Relaxed structures from a DFT study of V at the coincidence interface of Mo(110) with O-terminated α-quartz SiO2(0001)

They can include metastable forms and reference structures, such as a clean host or a free molecule. Learned potentials proposed many of the starting structures, and made any amorphous part.

A slab (Mo100O72Si30V, net moment 3.5 μB), relaxed in r2SCAN with the first 35 atoms held:
203
Lattice="-5.4572 7.7176 0 -11.8239 -5.1451 0 0 0 35.64" pbc="T T F"
Si -12.531 -2.792 15.338
Si -7.523 -2.19 15.453
Si -14.877 1.474 15.468
Si -10.098 1.715 15.466
Si -5.642 1.717 15.479
Si -8.305 5.784 15.452
O -11.284 -2.181 16.149
O -13.486 1.748 16.289
O -7.02 1.66 16.337
O -9.639 5.588 16.342
O -8.462 -3.113 16.423
O -1.855 1.932 16.425
O -6.837 -1.115 16.478
O -10.925 0.724 16.47
O -9.459 2.805 16.505
O -16.039 1.476 16.639
O -4.506 1.902 16.625
O -7.241 6.363 16.605
Mo -7.851 2.904 17.947
Mo -13.236 3.101 17.922
Mo -7.103 0.399 17.982
Mo -1.542 0.508 18.017
Mo -12.432 0.595 17.952
Mo -11.426 -2.147 18.101
Mo -5.852 -2.061 18.081
Mo -5.995 5.548 18.121
Mo -8.857 -2.112 18.238
Mo -9.684 0.322 18.194
Mo -16.141 3.01 18.227
Mo -5.123 3.145 18.238
Mo -2.332 3.076 18.17
Mo -10.656 3.222 18.189
Mo -8.697 5.745 18.187
Mo -15.092 0.411 18.263
Mo -4.177 0.569 18.258
O -3.884 0.284 6.489
O -6.86 4.262 6.543
O -13.825 -0.552 6.609
O -9.389 -0.781 6.69
O -11.233 -4.003 6.814
O -12.019 2.92 6.924
O -3.333 3.763 7.004
O -8 1.274 7.317
O -9.922 -3.287 7.416
O -9.958 5.659 7.542
O -5.911 -2.204 7.77
Si -3.975 -0.499 7.882
Si -8.97 0.088 7.991
O -8.26 2.532 7.989
Si -6.903 3.517 7.963
Si -13.982 -1.16 8.093
Si -11.824 3.932 8.133
Si -10.669 -4.452 8.261
O -5.564 2.692 8.344
O -15.461 1.845 8.548
O -13.082 -2.358 8.65
O -2.563 -0.824 8.641
O -10.205 0.74 8.814
O -4.871 0.252 9.014
O -13.184 4.334 8.969
O -8.113 -0.75 9.074
O -10.796 3.3 9.224
O -7.203 4.451 9.262
O -14.233 -0.262 9.405
O -11.473 -4.1 9.623
Si -5.307 1.691 9.576
Si -7.911 5.781 9.809
Si -7.825 -2.081 9.922
Si -15.125 0.99 9.876
Si -10.449 1.889 9.911
Si -12.439 -2.867 10.034
O -9.355 5.406 10.409
O -6.64 1.544 10.454
O -4.191 2.333 10.563
O -4.631 5.591 10.606
O -6.485 -1.939 10.8
O -11.575 -1.733 10.807
O -11.696 1.45 10.847
O -14.292 1.87 10.944
O -9.183 2.038 10.904
O -9.025 -2.302 10.971
O -1.721 1.794 11.102
O -7.072 6.388 11.055
Si -5.055 -2.097 11.481
Si -7.753 1.779 11.565
Si -3.104 2.328 11.738
Si -5.654 6.102 11.741
Si -10.323 -1.904 11.811
Si -12.938 1.744 11.807
O -4.792 -0.741 12.314
O -16.898 2.284 12.415
O -2.979 3.819 12.37
O -7.729 0.448 12.497
O -7.442 3.041 12.531
O -10.474 4.389 12.547
O -12.763 3.136 12.631
O -10.126 -0.534 12.662
O -10.542 -3.06 12.906
O -13.062 0.55 12.896
O -3.478 1.389 12.995
O -5.821 5.046 12.953
Si -13.953 -0.615 13.541
Si -8.799 -0.183 13.512
Si -4.158 0.046 13.539
Si -11.521 3.65 13.52
Si -10.945 -4.451 13.56
Si -6.674 3.887 13.647
O -8.306 -1.534 14.227
O -13.037 -1.719 14.263
O -3.034 -0.808 14.324
O -10.913 2.356 14.258
O -15.162 2.643 14.403
O -5.639 2.991 14.503
O -12.146 -4.182 14.613
O -5.335 0.403 14.608
O -14.885 0.048 14.709
O -8.981 0.843 14.734
O -7.734 4.464 14.744
O -11.863 4.625 14.754
Mo -11.516 1.796 20.226
Mo -8.726 1.765 20.245
Mo -12.398 -3.367 20.34
Mo -9.656 -3.391 20.313
Mo -13.25 -0.811 20.318
Mo -10.596 -0.78 20.33
Mo -7.819 -0.831 20.332
Mo -5.132 -0.785 20.29
Mo -14.177 1.759 20.283
Mo -6.051 1.795 20.288
Mo -3.264 1.771 20.311
Mo -9.641 4.336 20.303
Mo -12.406 4.379 20.336
Mo -6.946 4.357 20.296
Mo -4.183 4.353 20.349
Mo -5.144 6.934 20.295
Mo -2.355 -0.797 20.371
Mo -8.76 -2.071 22.545
Mo -6.012 -2.094 22.534
Mo -15.112 0.493 22.546
Mo -12.377 0.493 22.549
Mo -9.672 0.498 22.513
Mo -6.933 0.483 22.536
Mo -13.288 3.059 22.537
Mo -10.554 3.055 22.523
Mo -7.841 3.055 22.535
Mo -8.756 5.638 22.54
Mo -11.47 -2.101 22.568
Mo -4.206 0.489 22.554
Mo -1.473 0.487 22.555
Mo -5.11 3.049 22.551
Mo -16.017 3.052 22.554
Mo -2.374 3.069 22.562
Mo -6.015 5.62 22.566
Mo -12.388 4.342 24.749
Mo -12.382 -3.369 24.791
Mo -9.651 -3.382 24.78
Mo -13.303 -0.799 24.777
Mo -10.565 -0.803 24.786
Mo -7.842 -0.795 24.755
Mo -5.104 -0.799 24.768
Mo -2.376 -0.79 24.791
Mo -14.213 1.763 24.787
Mo -11.476 1.767 24.758
Mo -8.748 1.775 24.755
Mo -6.019 1.781 24.76
Mo -3.289 1.776 24.781
Mo -9.656 4.345 24.76
Mo -6.929 4.355 24.759
Mo -4.186 4.353 24.796
Mo -5.098 6.921 24.785
Mo -11.485 -2.089 27.028
Mo -8.742 -2.101 27.008
Mo -6.022 -2.081 26.996
V -15.112 0.486 26.975
Mo -12.411 0.493 26.996
Mo -9.675 0.476 27.017
Mo -6.926 0.488 27.001
Mo -4.204 0.505 27.01
Mo -1.461 0.493 27.034
Mo -13.296 3.041 26.989
Mo -7.835 3.049 27.005
Mo -16.035 3.062 27.027
Mo -10.571 3.073 27.004
Mo -5.106 3.081 26.988
Mo -2.365 3.059 27.03
Mo -8.729 5.644 27.021
Mo -5.992 5.63 27
Mo -9.584 -3.344 29.087
Mo -10.547 -0.77 29.076
Mo -7.8 -0.765 29.123
Mo -5.149 -0.833 29.125
Mo -2.401 -0.819 29.076
Mo -13.344 -0.695 29.081
Mo -14.181 1.751 29.104
Mo -11.479 1.818 29.126
Mo -8.754 1.773 29.128
Mo -6.001 1.773 29.128
Mo -3.362 1.755 29.091
Mo -12.403 4.348 29.129
Mo -9.65 4.35 29.126
Mo -6.922 4.302 29.129
Mo -4.218 4.373 29.105
Mo -5.057 6.818 29.079

A slab (Mo100O72Si30V, net moment 3.5 μB), relaxed in r2SCAN with the first 35 atoms held:
203
Lattice="-5.4572 7.7176 0 -11.8239 -5.1451 0 0 0 35.64" pbc="T T F"
Si -12.531 -2.792 15.338
Si -7.523 -2.19 15.453
Si -14.877 1.474 15.468
Si -10.098 1.715 15.466
Si -5.642 1.717 15.479
Si -8.305 5.784 15.452
O -11.284 -2.181 16.149
O -13.486 1.748 16.289
O -7.02 1.66 16.337
O -9.639 5.588 16.342
O -8.462 -3.113 16.423
O -1.855 1.932 16.425
O -6.837 -1.115 16.478
O -10.925 0.724 16.47
O -9.459 2.805 16.505
O -16.039 1.476 16.639
O -4.506 1.902 16.625
O -7.241 6.363 16.605
Mo -7.851 2.904 17.947
Mo -13.236 3.101 17.922
Mo -7.103 0.399 17.982
Mo -1.542 0.508 18.017
Mo -12.432 0.595 17.952
Mo -11.426 -2.147 18.101
Mo -5.852 -2.061 18.081
Mo -5.995 5.548 18.121
Mo -8.857 -2.112 18.238
Mo -9.684 0.322 18.194
Mo -16.141 3.01 18.227
Mo -5.123 3.145 18.238
Mo -2.332 3.076 18.17
Mo -10.656 3.222 18.189
Mo -8.697 5.745 18.187
Mo -15.092 0.411 18.263
Mo -4.177 0.569 18.258
O -3.884 0.284 6.489
O -6.859 4.262 6.543
O -13.825 -0.551 6.609
O -9.389 -0.781 6.69
O -11.233 -4.003 6.814
O -12.019 2.92 6.925
O -3.333 3.764 7.004
O -8.001 1.274 7.317
O -9.922 -3.286 7.417
O -9.958 5.659 7.542
O -5.911 -2.204 7.77
Si -3.974 -0.499 7.882
Si -8.97 0.088 7.991
O -8.259 2.532 7.989
Si -6.903 3.517 7.963
Si -13.982 -1.159 8.093
Si -11.824 3.932 8.133
Si -10.669 -4.452 8.261
O -5.564 2.692 8.344
O -15.461 1.845 8.548
O -13.081 -2.358 8.65
O -2.563 -0.824 8.641
O -10.205 0.74 8.814
O -4.871 0.252 9.014
O -13.184 4.334 8.97
O -8.112 -0.75 9.074
O -10.795 3.3 9.224
O -7.203 4.451 9.262
O -14.233 -0.262 9.405
O -11.474 -4.1 9.623
Si -5.307 1.691 9.576
Si -7.911 5.781 9.809
Si -7.825 -2.08 9.922
Si -15.125 0.99 9.876
Si -10.449 1.889 9.911
Si -12.439 -2.867 10.034
O -9.355 5.406 10.409
O -6.641 1.544 10.454
O -4.192 2.334 10.563
O -4.632 5.591 10.606
O -6.485 -1.938 10.8
O -11.575 -1.733 10.808
O -11.696 1.45 10.847
O -14.292 1.87 10.944
O -9.183 2.038 10.905
O -9.026 -2.302 10.971
O -1.722 1.794 11.102
O -7.072 6.388 11.055
Si -5.055 -2.097 11.481
Si -7.753 1.779 11.565
Si -3.105 2.329 11.738
Si -5.654 6.102 11.741
Si -10.323 -1.904 11.811
Si -12.938 1.744 11.807
O -4.792 -0.741 12.314
O -16.898 2.285 12.415
O -2.979 3.819 12.37
O -7.729 0.449 12.497
O -7.441 3.041 12.531
O -10.474 4.389 12.547
O -12.763 3.137 12.631
O -10.126 -0.534 12.662
O -10.542 -3.06 12.906
O -13.062 0.55 12.896
O -3.478 1.389 12.996
O -5.821 5.046 12.953
Si -13.953 -0.615 13.541
Si -8.799 -0.183 13.512
Si -4.158 0.046 13.539
Si -11.521 3.65 13.52
Si -10.945 -4.451 13.56
Si -6.674 3.887 13.647
O -8.305 -1.534 14.227
O -13.037 -1.719 14.263
O -3.034 -0.808 14.324
O -10.913 2.356 14.258
O -15.162 2.643 14.403
O -5.639 2.991 14.503
O -12.146 -4.182 14.613
O -5.335 0.403 14.608
O -14.885 0.048 14.709
O -8.981 0.843 14.735
O -7.734 4.464 14.744
O -11.863 4.625 14.754
Mo -11.515 1.796 20.225
Mo -8.725 1.765 20.245
Mo -12.398 -3.367 20.34
Mo -9.656 -3.391 20.312
Mo -13.25 -0.811 20.318
Mo -10.595 -0.781 20.33
Mo -7.819 -0.83 20.333
Mo -5.132 -0.785 20.291
Mo -14.177 1.759 20.282
Mo -6.05 1.795 20.29
Mo -3.265 1.77 20.311
Mo -9.641 4.336 20.303
Mo -12.406 4.379 20.337
Mo -6.947 4.356 20.296
Mo -4.183 4.353 20.349
Mo -5.144 6.934 20.295
Mo -2.355 -0.796 20.371
Mo -8.759 -2.069 22.547
Mo -6.011 -2.093 22.534
Mo -15.112 0.492 22.544
Mo -12.376 0.493 22.547
Mo -9.67 0.498 22.515
Mo -6.934 0.483 22.538
Mo -13.287 3.062 22.534
Mo -10.552 3.054 22.523
Mo -7.841 3.055 22.535
Mo -8.757 5.638 22.541
Mo -11.469 -2.101 22.568
Mo -4.207 0.488 22.556
Mo -1.474 0.487 22.555
Mo -5.112 3.046 22.55
Mo -16.017 3.054 22.554
Mo -2.375 3.068 22.562
Mo -6.016 5.619 22.564
Mo -12.386 4.346 24.747
Mo -12.382 -3.369 24.794
Mo -9.65 -3.378 24.783
Mo -13.296 -0.801 24.772
Mo -10.562 -0.801 24.785
Mo -7.834 -0.787 24.763
Mo -5.111 -0.794 24.773
Mo -2.378 -0.793 24.791
Mo -14.204 1.772 24.777
Mo -11.473 1.77 24.757
Mo -8.742 1.771 24.762
Mo -6.027 1.77 24.769
Mo -3.291 1.773 24.783
Mo -9.657 4.345 24.758
Mo -4.195 4.342 24.787
Mo -6.932 4.351 24.757
Mo -5.105 6.924 24.78
Mo -11.484 -2.084 27.031
Mo -8.731 -2.087 27.001
Mo -6.027 -2.067 26.989
Mo -15.112 0.485 26.987
Mo -12.385 0.493 27.003
Mo -9.65 0.478 27.008
V -6.926 0.488 26.995
Mo -4.223 0.503 27.005
Mo -1.467 0.487 27.036
Mo -7.83 3.035 26.998
Mo -2.359 3.046 27.041
Mo -16.04 3.076 27.038
Mo -13.285 3.053 26.995
Mo -10.569 3.078 27.002
Mo -5.124 3.06 26.988
Mo -8.737 5.637 27.018
Mo -6.012 5.628 27.006
Mo -9.576 -3.333 29.083
Mo -10.535 -0.768 29.077
Mo -5.165 -0.819 29.104
Mo -2.406 -0.823 29.077
Mo -13.315 -0.698 29.099
Mo -7.788 -0.749 29.099
Mo -3.372 1.747 29.087
Mo -14.161 1.76 29.129
Mo -11.47 1.822 29.122
Mo -8.732 1.763 29.107
Mo -6.017 1.759 29.112
Mo -6.927 4.296 29.129
Mo -12.4 4.357 29.129
Mo -9.653 4.351 29.119
Mo -4.237 4.362 29.129
Mo -5.085 6.818 29.099

A slab (Mo100O72Si30V, net moment 3.5 μB), relaxed in r2SCAN with the first 35 atoms held:
203
Lattice="-5.4572 7.7176 0 -11.8239 -5.1451 0 0 0 35.64" pbc="T T F"
Si -12.531 -2.792 15.338
Si -7.523 -2.19 15.453
Si -14.877 1.474 15.468
Si -10.098 1.715 15.466
Si -5.642 1.717 15.479
Si -8.305 5.784 15.452
O -11.284 -2.181 16.149
O -13.486 1.748 16.289
O -7.02 1.66 16.337
O -9.639 5.588 16.342
O -8.462 -3.113 16.423
O -1.855 1.932 16.425
O -6.837 -1.115 16.478
O -10.925 0.724 16.47
O -9.459 2.805 16.505
O -16.039 1.476 16.639
O -4.506 1.902 16.625
O -7.241 6.363 16.605
Mo -7.851 2.904 17.947
Mo -13.236 3.101 17.922
Mo -7.103 0.399 17.982
Mo -1.542 0.508 18.017
Mo -12.432 0.595 17.952
Mo -11.426 -2.147 18.101
Mo -5.852 -2.061 18.081
Mo -5.995 5.548 18.121
Mo -8.857 -2.112 18.238
Mo -9.684 0.322 18.194
Mo -16.141 3.01 18.227
Mo -5.123 3.145 18.238
Mo -2.332 3.076 18.17
Mo -10.656 3.222 18.189
Mo -8.697 5.745 18.187
Mo -15.092 0.411 18.263
Mo -4.177 0.569 18.258
O -3.884 0.284 6.489
O -6.86 4.261 6.543
O -13.825 -0.551 6.609
O -9.393 -0.781 6.69
O -11.233 -4.003 6.813
O -12.018 2.919 6.925
O -3.334 3.764 7.004
O -8.003 1.274 7.316
O -9.921 -3.287 7.416
O -9.957 5.659 7.542
O -5.91 -2.205 7.77
Si -3.974 -0.499 7.882
Si -8.971 0.088 7.991
O -8.26 2.532 7.991
Si -6.903 3.516 7.964
Si -13.982 -1.159 8.093
Si -11.824 3.932 8.133
Si -10.669 -4.452 8.261
O -5.564 2.692 8.344
O -15.461 1.845 8.548
O -13.082 -2.358 8.65
O -2.563 -0.824 8.641
O -10.205 0.739 8.815
O -4.871 0.251 9.014
O -13.184 4.334 8.969
O -8.112 -0.75 9.072
O -10.795 3.3 9.225
O -7.203 4.451 9.262
O -14.233 -0.262 9.405
O -11.474 -4.1 9.623
Si -5.307 1.69 9.576
Si -7.911 5.781 9.809
Si -7.825 -2.08 9.921
Si -15.125 0.99 9.876
Si -10.449 1.889 9.912
Si -12.439 -2.867 10.034
O -9.355 5.406 10.409
O -6.64 1.543 10.454
O -4.192 2.334 10.563
O -4.631 5.591 10.606
O -6.485 -1.938 10.799
O -11.575 -1.733 10.808
O -11.696 1.451 10.847
O -14.292 1.871 10.944
O -9.183 2.038 10.905
O -9.026 -2.301 10.97
O -1.722 1.794 11.102
O -7.072 6.388 11.055
Si -5.056 -2.097 11.48
Si -7.753 1.779 11.565
Si -3.105 2.328 11.738
Si -5.654 6.102 11.741
Si -10.323 -1.904 11.811
Si -12.938 1.744 11.807
O -4.792 -0.741 12.314
O -16.898 2.285 12.415
O -2.979 3.819 12.37
O -7.729 0.448 12.497
O -7.441 3.041 12.53
O -10.475 4.389 12.547
O -12.764 3.137 12.631
O -10.126 -0.534 12.662
O -10.541 -3.06 12.905
O -13.062 0.55 12.896
O -3.478 1.389 12.995
O -5.821 5.047 12.954
Si -13.954 -0.615 13.542
Si -8.799 -0.183 13.512
Si -4.158 0.046 13.539
Si -11.521 3.65 13.52
Si -10.945 -4.451 13.56
Si -6.673 3.887 13.648
O -8.305 -1.534 14.227
O -13.037 -1.719 14.263
O -3.034 -0.809 14.324
O -10.913 2.356 14.258
O -15.162 2.643 14.402
O -5.639 2.991 14.503
O -12.146 -4.182 14.612
O -5.335 0.403 14.608
O -14.885 0.048 14.709
O -8.981 0.843 14.735
O -7.734 4.464 14.744
O -11.862 4.625 14.754
Mo -11.515 1.796 20.225
Mo -8.726 1.765 20.244
Mo -12.398 -3.368 20.34
Mo -9.656 -3.391 20.312
Mo -13.25 -0.812 20.318
Mo -10.596 -0.781 20.329
Mo -7.818 -0.831 20.332
Mo -5.131 -0.786 20.291
Mo -14.178 1.759 20.283
Mo -6.05 1.795 20.289
Mo -3.265 1.77 20.311
Mo -9.64 4.336 20.303
Mo -12.406 4.378 20.337
Mo -6.947 4.356 20.297
Mo -4.183 4.353 20.349
Mo -5.144 6.934 20.296
Mo -2.355 -0.797 20.37
Mo -8.761 -2.07 22.545
Mo -6.011 -2.094 22.533
Mo -15.113 0.492 22.544
Mo -12.376 0.493 22.547
Mo -9.671 0.498 22.514
Mo -6.934 0.483 22.536
Mo -5.111 3.048 22.55
Mo -13.288 3.061 22.535
Mo -10.552 3.055 22.524
Mo -7.841 3.056 22.537
Mo -8.755 5.637 22.542
Mo -11.469 -2.102 22.567
Mo -4.205 0.488 22.555
Mo -1.474 0.486 22.556
Mo -16.019 3.052 22.555
Mo -2.375 3.069 22.561
Mo -6.017 5.62 22.567
Mo -12.387 4.343 24.749
Mo -12.383 -3.371 24.794
Mo -9.653 -3.381 24.783
Mo -13.297 -0.803 24.77
Mo -10.566 -0.802 24.787
Mo -7.839 -0.797 24.754
Mo -5.104 -0.798 24.767
Mo -2.371 -0.796 24.798
Mo -14.208 1.771 24.776
Mo -11.475 1.769 24.758
Mo -8.746 1.775 24.756
Mo -6.02 1.781 24.758
Mo -3.289 1.774 24.782
Mo -9.656 4.345 24.759
Mo -4.2 4.347 24.792
Mo -6.924 4.361 24.768
Mo -5.11 6.916 24.787
Mo -11.488 -2.085 27.031
Mo -8.742 -2.1 27.011
Mo -6.016 -2.08 26.996
Mo -15.129 0.486 26.98
Mo -12.399 0.491 27.004
Mo -9.667 0.479 27.016
Mo -6.925 0.489 27
Mo -4.205 0.507 27.012
Mo -1.451 0.473 27.03
Mo -2.361 3.043 27.038
Mo -16.05 3.065 27.027
Mo -13.289 3.05 26.996
Mo -10.57 3.073 27.003
Mo -7.826 3.059 26.999
Mo -5.12 3.084 26.988
Mo -8.719 5.638 27.014
V -6.004 5.627 26.998
Mo -9.584 -3.336 29.083
Mo -10.549 -0.765 29.081
Mo -7.794 -0.764 29.123
Mo -5.149 -0.832 29.121
Mo -2.384 -0.842 29.061
Mo -13.322 -0.696 29.096
Mo -14.176 1.76 29.124
Mo -11.474 1.82 29.129
Mo -8.747 1.774 29.127
Mo -6.007 1.774 29.131
Mo -3.364 1.752 29.085
Mo -12.398 4.349 29.133
Mo -9.649 4.349 29.124
Mo -6.918 4.31 29.114
Mo -4.252 4.369 29.11
Mo -5.111 6.808 29.065

A slab (Mo100O72Si30V, net moment 4.9 μB), relaxed in r2SCAN with the first 35 atoms held:
203
Lattice="-5.4572 7.7176 0 -11.8239 -5.1451 0 0 0 35.64" pbc="T T F"
Si -12.531 -2.792 15.338
Si -7.523 -2.19 15.453
Si -14.877 1.474 15.468
Si -10.098 1.715 15.466
Si -5.642 1.717 15.479
Si -8.305 5.784 15.452
O -11.284 -2.181 16.149
O -13.486 1.748 16.289
O -7.02 1.66 16.337
O -9.639 5.588 16.342
O -8.462 -3.113 16.423
O -1.855 1.932 16.425
O -6.837 -1.115 16.478
O -10.925 0.724 16.47
O -9.459 2.805 16.505
O -16.039 1.476 16.639
O -4.506 1.902 16.625
O -7.241 6.363 16.605
Mo -7.851 2.904 17.947
Mo -13.236 3.101 17.922
Mo -7.103 0.399 17.982
Mo -1.542 0.508 18.017
Mo -12.432 0.595 17.952
Mo -11.426 -2.147 18.101
Mo -5.852 -2.061 18.081
Mo -5.995 5.548 18.121
Mo -8.857 -2.112 18.238
Mo -9.684 0.322 18.194
Mo -16.141 3.01 18.227
Mo -5.123 3.145 18.238
Mo -2.332 3.076 18.17
Mo -10.656 3.222 18.189
Mo -8.697 5.745 18.187
Mo -15.092 0.411 18.263
Mo -4.177 0.569 18.258
O -3.883 0.285 6.489
O -6.86 4.261 6.543
O -13.827 -0.552 6.609
O -9.391 -0.781 6.69
O -11.234 -4.003 6.814
O -12.019 2.922 6.923
O -3.335 3.763 7.006
O -8.002 1.275 7.316
O -9.923 -3.287 7.417
O -9.958 5.661 7.541
O -5.91 -2.203 7.772
Si -3.974 -0.498 7.882
Si -8.971 0.088 7.99
O -8.26 2.532 7.991
Si -6.903 3.517 7.964
Si -13.982 -1.16 8.094
Si -11.824 3.934 8.133
Si -10.669 -4.452 8.261
O -5.564 2.693 8.345
O -15.461 1.845 8.549
O -2.563 -0.823 8.642
O -13.082 -2.358 8.65
O -10.206 0.739 8.814
O -4.871 0.252 9.014
O -13.184 4.335 8.969
O -8.112 -0.749 9.073
O -10.796 3.3 9.224
O -7.203 4.452 9.262
O -14.233 -0.262 9.405
O -11.474 -4.1 9.623
Si -5.307 1.691 9.576
Si -7.911 5.781 9.809
Si -7.826 -2.079 9.921
Si -15.125 0.99 9.876
Si -10.45 1.889 9.911
Si -12.439 -2.868 10.035
O -9.356 5.406 10.409
O -6.64 1.544 10.455
O -4.191 2.334 10.563
O -4.632 5.591 10.606
O -6.486 -1.938 10.8
O -11.576 -1.733 10.808
O -11.696 1.45 10.847
O -14.293 1.87 10.944
O -9.184 2.038 10.904
O -9.026 -2.301 10.97
O -1.722 1.793 11.103
O -7.073 6.388 11.055
Si -5.056 -2.097 11.48
Si -7.754 1.779 11.564
Si -3.105 2.329 11.738
Si -5.654 6.102 11.741
Si -10.323 -1.904 11.811
Si -12.938 1.744 11.807
O -4.792 -0.741 12.314
O -16.899 2.284 12.415
O -2.978 3.819 12.37
O -7.73 0.448 12.496
O -7.443 3.04 12.531
O -10.474 4.389 12.547
O -12.763 3.137 12.631
O -10.127 -0.535 12.662
O -10.541 -3.061 12.905
O -13.062 0.55 12.896
O -3.478 1.39 12.996
O -5.821 5.045 12.953
Si -13.953 -0.615 13.542
Si -8.8 -0.183 13.512
Si -4.158 0.046 13.539
Si -11.521 3.65 13.52
Si -10.945 -4.451 13.56
Si -6.674 3.887 13.647
O -8.306 -1.534 14.227
O -13.036 -1.718 14.263
O -3.034 -0.808 14.324
O -10.913 2.357 14.258
O -15.162 2.643 14.402
O -5.64 2.99 14.503
O -12.146 -4.182 14.612
O -5.335 0.403 14.608
O -14.885 0.048 14.709
O -8.981 0.843 14.735
O -7.734 4.464 14.744
O -11.862 4.625 14.754
Mo -11.515 1.796 20.225
Mo -8.726 1.765 20.245
Mo -12.397 -3.368 20.34
Mo -9.656 -3.39 20.313
Mo -13.25 -0.812 20.319
Mo -10.595 -0.781 20.33
Mo -7.818 -0.831 20.332
Mo -5.131 -0.786 20.291
Mo -14.177 1.759 20.283
Mo -6.051 1.794 20.287
Mo -3.265 1.77 20.312
Mo -9.642 4.335 20.301
Mo -12.406 4.378 20.336
Mo -6.947 4.356 20.296
Mo -4.183 4.353 20.349
Mo -5.144 6.934 20.295
Mo -2.355 -0.797 20.371
Mo -8.76 -2.07 22.544
Mo -6.011 -2.095 22.534
Mo -15.113 0.492 22.544
Mo -12.375 0.492 22.548
Mo -9.672 0.497 22.513
Mo -6.934 0.483 22.535
Mo -13.288 3.06 22.536
Mo -10.553 3.055 22.524
Mo -7.843 3.053 22.532
Mo -8.754 5.636 22.543
Mo -11.469 -2.102 22.569
Mo -4.207 0.488 22.554
Mo -1.474 0.487 22.555
Mo -5.112 3.049 22.551
Mo -16.018 3.052 22.556
Mo -2.373 3.067 22.56
Mo -6.017 5.62 22.567
Mo -12.384 -3.369 24.795
Mo -9.652 -3.383 24.788
Mo -13.299 -0.802 24.774
Mo -10.563 -0.804 24.788
Mo -7.842 -0.797 24.755
Mo -5.106 -0.798 24.768
Mo -2.38 -0.789 24.793
Mo -14.205 1.769 24.776
Mo -11.474 1.767 24.758
Mo -8.745 1.777 24.759
Mo -6.021 1.78 24.759
Mo -3.288 1.774 24.784
Mo -12.389 4.343 24.751
Mo -9.656 4.343 24.76
Mo -4.191 4.342 24.785
Mo -6.93 4.358 24.767
Mo -5.105 6.925 24.778
Mo -11.489 -2.085 27.034
Mo -8.74 -2.101 27.016
Mo -6.021 -2.083 26.997
Mo -15.123 0.489 26.999
Mo -12.393 0.49 27.005
Mo -9.67 0.477 27.018
Mo -6.924 0.486 27.003
Mo -4.208 0.506 27.01
Mo -13.287 3.046 26.999
Mo -7.835 3.046 27.009
Mo -2.358 3.046 27.037
Mo -16.041 3.074 27.032
Mo -10.572 3.073 27.004
Mo -5.112 3.07 26.993
Mo -8.741 5.645 27.026
Mo -6.011 5.628 27.002
Mo -1.455 0.481 27.051
Mo -9.587 -3.346 29.079
Mo -10.549 -0.761 29.086
Mo -7.801 -0.768 29.125
Mo -5.147 -0.828 29.132
Mo -2.428 -0.837 29.087
Mo -13.314 -0.705 29.105
Mo -14.165 1.753 29.131
Mo -11.471 1.816 29.132
Mo -8.747 1.779 29.13
Mo -6.003 1.765 29.14
Mo -3.377 1.766 29.094
Mo -9.662 4.341 29.128
Mo -6.902 4.321 29.123
Mo -4.212 4.349 29.137
Mo -12.393 4.351 29.139
V -5.084 6.823 29.093
